Task: estimate the PBEsol ΔSCF on r2SCAN+rVV10 geometries result for a Hf atom (in C9H24HfN3; bonded to 3 N, and to N of the surface) of the adsorbed product of the step Hf(NEtMe)4 → Hf(NEtMe)3* + NEtMe* on clean TiN(100) (coverage 0.86 × 10¹⁴ cm⁻²) (remark: its lab check passed, but had no case like this; its calibration, in a metal, may not carry over; the product may have lower forms; less sure for a transition metal in a compound).
Answer: Hf 4f7/2 binding energy (referenced to the Fermi level, calibrated to one measured line) 15.49 eV

Task: estimate the r²SCAN result for the point defect Si_i in VSi2 in P6_222 (remark: another form has nearly the same energy).
Answer: point-defect relaxation volume from a 243-site supercell calculation 21.2 Å3 and separation between the defect atom and its nearest Si neighbour 2.17 Å

Q: What does scalar-relativistic r2SCAN give for a free pair of neutral potassium and cobalt atoms (lowest-energy state found, zero impact parameter, as a function of c.m. collision energy) (remark: not checked against measurements)?
A: The r_min at 300 eV is 0.692 Å, the r_min at 1000 eV is 0.4968 Å and the r_min at 3000 eV is 0.3316 Å.

Task: estimate the PBEsol on HSE06 geometries result for a vacancy of O next to a vacancy of O in HfO2 in Pca21 (charge -1, spin 1/2, on the O site with 4 Hf at a mean 2.18 Å and the O site with 4 Hf at a mean 2.18 Å, about C1 symmetry, nucleus: Hf with 5 O at 2.10 to 2.23 Å, with the most spin) (remark: hardly checked against measurements for such a metal; this charge is never the stable one; the electron may be partly the host's own; the orbital term is left out, and may be large; the isotropic part lacks core polarization).
Answer: isotropic component of the ¹⁷⁷Hf hyperfine tensor -8.47 MHz and axial hyperfine constant b of hafnium-177 with A∥ = a + 2b -5.74 MHz

Q: What does RPBE + harmonic transition-state theory on rescaled rev-vdW-DF2 geometries and vibrations give for hydrogen in-diffusion at Ru(0001) (the most weakly bound atom of an adsorbed layer of 15.7 H atoms/nm² (9 per cell), with the others left on the surface, from its most stable site on the surface to that up to 2.15 Å deep, no tunneling) (remark: not checked against measurements)?
A: The lg(k/s⁻¹) at 200 °C is 3.3, the lg(k/s⁻¹) at 300 °C is 5.0 and the lg(k/s⁻¹) at 400 °C is 6.2.

Task: estimate the PBEsol + dilute-defect thermodynamics result for the point defect v_Re in Re2Al in I4/mmm (remark: the same calculation in r2SCAN missed its lab check on diffusion in compounds).
Answer: effective formation energy at 300 °C in the stoichiometric crystal 2.74 eV, E_f^eff (300 °C, 0.2 at.% excess Al) 2.27 eV and E_f^eff (300 °C, 0.2 at.% excess Re) 3.21 eV

Q: What does PBE0-D3(BJ)/SMD//B3LYP-D4 with 12 explicit outer waters give for the addition of neutral C3H4O4 to [VO(OH)3] yielding [VO(C3H2O4)(OH)(H2O)2] in aqueous medium (ligand, in any protonation state: malonate) (remark: not checked against measurements, and ωB97M-V/SMD's mean absolute error on binding constants is 1.8 log units)?
A: The logarithmic equilibrium constant log K at 25 °C is -1.0.

Task: estimate the r2SCAN-D4/SMD//B3LYP-D4 with no outer waters result for the aqueous-phase ligand substitution step [Pt(H2O)4]²⁺ + C3H4N2 ⇄ [Pt(C3H4N2)(H2O)3]²⁺ + H2O (ligand, in any protonation state: imidazole) (remark: the same calculation in ωB97M-V/SMD missed its lab check; the method's mean absolute error on like measurements is 8.8 log units).
Answer: binding constant expressed as log10 K at 25 °C 16.4

Task: estimate the rev-vdW-DF2 result for the band of the symmetric N-H stretch of weakly hydrogen-bonded NH2 bonded to Al (4 modes per cell) at the reacting site before the step N-H* + Hf(NMe2)4 → N-Hf(NMe2)3* + HNMe2 on AlN(10-10) slab with a single H adsorbed on every top-layer N and a single NH2 on every top-layer Al (computational cell 0.9 nm² in area).
Answer: intensity-weighted centroid of the harmonic frequencies 3330 1/cm

Task: estimate the PBE0-D3(BJ)//ωB97X-D3(BJ) result for the gas-phase dissociative electron attachment e⁻ + Si(OMe)3(OiPr) → Si(OMe)3 + OiPr⁻ (remark: not checked against measurements).
Answer: reaction threshold energy from thermochemistry at 0 K 3.49 eV

Q: What does ωB97M-V//ωB97X-D3(BJ) give for the gas-phase dissociative electron attachment e⁻ + YCl3(SMe2) → YCl3⁻ + Me2S (remark: not checked against measurements)?
A: The reaction threshold energy from thermochemistry at 0 K is -0.19 eV.

Task: estimate the r²SCAN result for an In atom (bonded to 4 O; 3.79 Å from the defect) at an O vacancy (charge 0; the missing O was bonded to 2 In, 1 Ga and 1 Zn; nearest metals Ga at 1.3 Å, In at 2.0 Å, In at 2.4 Å, Zn at 2.5 Å and In at 3.5 Å) in amorphous In-Ga-Zn oxide (In:Ga:Zn = 4:1:1) (remark: such values missed their lab check, which had only other elements; a learned potential made the glass; the sign means little, as η is near 1).
Answer: ¹¹⁵In NQCC (C_Q) -205 MHz and ηQ 0.96